At the HSE06@PBE level, a (010)-oriented surface of C₆LiNa₅ (space group Imm2) (6.1 Å film) shows an E_vac − E_CBM of 1.0 eV.
According to r2SCAN meta-GGA, a (101̄0)-oriented surface of F₆Na₂Th (space group P6̄2m) (5.2 Å film) has an E_vac − E_CBM of 1.0 eV.
Measurements on BN (cubic, F-43m) find an electron affinity of -0.3 eV. According to r2SCAN meta-GGA, a (110)-oriented surface of zinc-blende BN (15.3 Å film) has an E_vac − E_CBM of 3.8 eV.
According to HSE06@PBE, the (010) surface of Ge4SSeTe2 (space group Cm) (10.0 Å film) has an E_vac − E_CBM of 3.9 eV.
At the DFT (PBE) level, a (112̄0)-oriented surface of La₂SSe₂ (space group P6̄m2) (7.0 Å film) shows an E_vac − E_CBM of 2.7 eV.
At the LAK level, a (112̄0)-oriented surface of BiNaSeTe (space group R3m) (6.5 Å film) shows an E_vac − E_CBM of 4.0 eV.
At the DFT (PBE) level, a sheet of MoW3S8 shows an E_vac − E_CBM of 3.9 eV.
At the DFT-LDA level, a (110)-oriented surface of Si (9.6 Å film, hydrogen-capped) shows an E_vac − E_CBM of 3.9 eV.
At the DFT-LDA level, an ultrathin sheet of Mo₄S₆SeTe (remark: doubtful) shows an E_vac − E_CBM of 4.1 eV.
According to r2SCAN meta-GGA, a (100)-oriented surface of Pb₅S₄Se (space group Immm) (8.6 Å film) has an E_vac − E_CBM of 3.4 eV.
At the DFT (PBE) level, a (010)-oriented surface of As₅Ga₂In₃ (space group Cm) (4.2 Å film) shows an E_vac − E_CBM of 3.7 eV.
When GeTe (R3m) is measured, the electron affinity is 4.2 eV (2e+20 carriers per cm³, from Al-Al2O3-GeTe junction, tunnelling). According to DFT (PBE), a (101̄0)-oriented surface of GeTe (space group P6₃/mmc) (7.4 Å film) has an E_vac − E_CBM of 4.1 eV.
At the DFT (PBEsol) level, a (010)-oriented surface of AgCo₂LiO₄ (space group C2/m) (5.7 Å film) shows an E_vac − E_CBM of 4.4 eV.
According to MS2, a (110)-oriented surface of zinc-blende AlP (space group F4̄3m) (5.8 Å film) has an E_vac − E_CBM of 5.1 eV.
According to r2SCAN meta-GGA, a (111)-oriented surface of Ge (16.4 Å film, hydrogen-capped) has an E_vac − E_CBM of 3.9 eV.
According to r2SCAN meta-GGA, a (112̄0)-oriented surface of GeSiSn (space group P3m1) (6.2 Å film, hydrogen-capped) has an E_vac − E_CBM of 3.2 eV.
At the DFT (PBE) level, a (0001)-oriented surface of lonsdaleite (C) (14.6 Å film, hydrogen-capped) shows an E_vac − E_CBM of 0.8 eV.
When HfO2 (phase not stated) is measured, the electron affinity is 2.5 eV. According to r2SCAN meta-GGA, a (100)-oriented surface of tetragonal HfO₂ (5.3 Å film) has an E_vac − E_CBM of 1.8 eV.
According to PBEsol+D3, a sheet of Ga2TeSe (space group R3m) (4 layers) (remark: doubtful) has an E_vac − E_CBM of 3.9 eV.
At the DFT-LDA level, a (112̄0)-oriented surface of LiORb (space group P6₃/mmc) (3.4 Å film) shows an E_vac − E_CBM of 1.1 eV.
At the HSE06@PBE level, a (010)-oriented surface of GeO₄Si (space group Cc) (13.3 Å film) shows an E_vac − E_CBM of 4.9 eV.
At the DFT-LDA level, an ultrathin sheet of SSeSn (space group Cm) (1 layer) shows an E_vac − E_CBM of 5.5 eV.
At the DFT (PBEsol) level, the (11-20) surface of MgZn4S5 (space group R3m) (5.8 Å film) shows an E_vac − E_CBM of 3.5 eV.
According to DFT (PBEsol), the (11-20) surface of CdSnPAs (space group R3m) (8.5 Å film) has an E_vac − E_CBM of 4.5 eV.